The reaction [C4H9S]* + Hf(NEtMe)4 → NEtMe* + [C4H9S]Hf(NEtMe)3 (Hf(NEtMe)4 = tetrakis(ethylmethylamido)hafnium) at a full inhibitor layer of butanethiol (bound by BuSH + OH* → C4H9S* + H2O; 3.3 per nm²), less one molecule per cell, on amorphous HfO<sub>2</sub> with 6.7 OH/nm² (1.19 nm² periodic slab model) was studied in r²SCAN+rVV10 (remark: an unconfirmed saddle; one patch of a glass that a learned potential made), where its shorter reacting Hf-S distance at the transition state equals 2.65 Å, its transition-state Hf-S distance of the reacting pairs, longer of the two equals 3.56 Å, its shorter reacting N-Hf distance at the transition state equals 2.13 Å and its transition-state N-Hf distance of the reacting pairs, longer of the two equals 3.41 Å.